{"formula": "Pt2IrSb6", "sg": "P-31m", "xc": "r²SCAN", "5d orbital population per Ir atom (occupied states)": 8.2, "Ir 5d-band center vs. EF (occupied states) [eV]": -2.85, "5d orbital population per Pt atom (occupied states)": 9.0, "Pt 5d-band center vs. EF (occupied states) [eV]": -4.09, "5s orbital population per Sb atom (occupied states)": 1.7, "Sb 5s-band center vs. EF (occupied states) [eV]": -9.43}
{"formula": "AcIn2CsBr6", "sg": "R3", "xc": "r2SCAN+rVV10", "5p orbital population per Cs atom (occupied states)": 6.0, "DOS-weighted average of E − E_VBM over occupied Cs 5p states [eV]": -7.61, "5s orbital population per In atom (occupied states)": 1.9, "DOS-weighted average of E − E_VBM over occupied In 5s states [eV]": -2.22, "5p orbital population per In atom (occupied states)": 0.9, "6d orbital population per Ac atom (occupied states)": 1.6}